Computed values

Calculations on the (010) surface of InGa4As4Sb [Cm] (8.2 Å film) with LDA yield an ionization potential (IP) of 4.98 eV.
Calculations on the Ba1 Bi1 O6 Rh1 (112̄0) surface [P312] (film thickness 5.4 Å) with PBEsol yield an ionization potential (IP) of 5.99 eV.
Calculations on the Be1 Hg1 S2 (100) surface [Pmn2₁] (film thickness 3.7 Å) with r2SCAN yield an ionization potential (IP) of 6.57 eV.
Calculations on the As1 Ga1 In4 Sb4 (112̄0) surface [R3m] (film thickness 4.5 Å) with HSEsol (remark: doubtful: this k-mesh is coarse for a metal) yield an ionization potential (IP) of 5.28 eV.